DFT results

Compound  Case  Theory  Remark  Result
CoO(iPr-amd) adsorbed on Co(0001)  iPr-amd: N,N'-diisopropylacetamidinate  r2SCAN+rVV10//rev-vdW-DF2  the same calculation in rev-vdW-DF2 missed its lab check  E_f [Co(s)/CH4(g)/NH3(g)/H2O(g)/H2(g) references] 5.96 eV
gas-phase conversion of BBr3 to BBr2SiH3 via silylation by SiH4 with release of HBr  -  PW6B95-D3(BJ)//ωB97X-D3(BJ)  not checked against measurements  ΔH_rxn at 298 K 77.3 kJ/mol